We ran HSE06+D3 on C6H4F4Br2Bi2 (P-1, no. 2) and found that its calculated E_g^dir is 1.690 eV.
We ran sX-LDA on Zn3HgSe2Te2 (Amm2, no. 38) (same cell size and shape as Cd3HgSe2Te2) and found that its calculated E_g^dir is 0.564 eV and its median photon energy hν for optical transitions is 3.820 eV.
When B4NP2As (Pmm2, no. 25) is calculated with LDA, the calculated E_g^dir is 0.319 eV.
We ran r2SCAN+D3(BJ) on Mg3Sn2ZnO6 (P4mm, no. 99) (4.5 GPa) and found that its calculated E_g^dir is 1.890 eV.
We ran HSE06 on AgAlTiSe4 (I-4) and found that its calculated E_g^dir is 2.353 eV and its median photon energy hν for optical transitions is 5.161 eV.
When chalcopyrite zinc germanium arsenide (1 GPa) is calculated with HSE06, the calculated E_g^dir is 1.123 eV. Experiment gives ZnGeAs2 (chalcopyrite, I-42d) at ambient pressure a band gap of 1.15 eV (at Γ).
We ran HSE06 on silver dicyanamide (Pnma, no. 62) (under biaxial strain of -1.5% in the (001) plane) and found that its calculated E_g^dir is 4.987 eV.
When PbS (Amm2) is calculated with r2SCAN+rVV10 (remark: doubtful: the gap is so narrow that the bands may be crossed or inverted), the calculated E_g^dir is 0.554 eV. Experimentally, PbS (rocksalt, Fm-3m) has a smallest direct gap of 0.41 eV (300 K).
We ran r2SCAN+D3(BJ)-ATM on C14H4S12 (P-1, no. 2) (under biaxial strain of +1.2% in the (010) plane) and found that its calculated E_g^dir is 1.270 eV.
When C4H5BrN2O (P-1) (at 2 GPa) is calculated with HSE12+SOC, the calculated E_g^dir is 5.146 eV and the direction-averaged hole mass m_h (harmonic mean) is 2.420 m0.
When C10H8N2S2 (P2_1/c, no. 14) (1.5 GPa) is calculated with GW (G0W0@r2SCAN), the calculated E_g^dir is 4.817 eV.
When Fr3RbBrCl3 (Amm2, no. 38) is calculated with HSE06, the calculated E_g^dir is 5.317 eV and the median photon energy hν for optical transitions is 11.66 eV.
When Pb2UP2O10 (C2/m) is calculated with revTPSS, the calculated E_g^dir is 2.408 eV.
When C16H14IN3S2 (P1, no. 1) is calculated with PBEsol+D3, the calculated E_g^dir is 2.785 eV.
When CuAu-ordered CuInS2 (P-4m2) (+0.5% uniaxial strain along [110]) is calculated with HSE06, the calculated E_g^dir is 1.239 eV, the median photon energy hν for optical transitions is 6.450 eV, the elastic strain energy is 0.082 meV per atom and the axial stress under uniaxial loading (tensile positive) is 0.229 GPa. Measurements on unstrained CuInS2 (chalcopyrite, I-42d) find a band gap of 1.55 eV (direct).
We ran r2SCAN+rVV10 on LaTiNO2 (I212121) and found that its calculated E_g^dir is 1.660 eV.
We ran QSGW on hexagonal InGaO3 and found that its calculated E_g^dir is 4.701 eV. Measurements on InGaO3 (β-Ga2O3 type, C2/m) find a band gap of 3.3 eV (approximate).
When LiAlTiSe4 (I-4, no. 82) is calculated with SCAN, the calculated E_g^dir is 1.941 eV.
We ran r2SCAN+rVV10 on silicon monotelluride (Cmc2_1, no. 36) and found that its calculated E_g^dir is 0.711 eV.
When Sr3PbSn2O9 (P-3m1, no. 164) is calculated with r²SCAN, the calculated E_g^dir is 1.169 eV.
We ran r²SCAN on Sr2MgO2I2 (C2/m, no. 12) and found that its calculated E_g^dir is 4.095 eV.
We ran HSE12s on Hg2Cd2S3Te (Cm, no. 8) and found that its calculated E_g^dir is 0.487 eV.
We ran SCAN0 on C2H6Cd (P21/c) (at 4 GPa) and found that its calculated E_g^dir is 5.903 eV.
We ran r2SCAN+D4 on NaHO (P4/nmm, no. 129) and found that its calculated E_g^dir is 4.291 eV.